Within DFT-r2SCAN, Mg3Ag4Al (R-3m) is found to have a bulk resistivity times mean free path along the axis where the product is largest of 12.7 ×10⁻¹⁶ Ω m².

Within DFT-r2SCAN, SrMg5In2 (No. 71) is found to have a L* of 86, an a* (CIELAB colour) of 0.00, a b* of -2 and a colour coordinate C* (CIELAB) of 2.